Computed values

DFT (LDA) gives WMoTe4 in R3m an energy of formation of -0.2 eV/atom.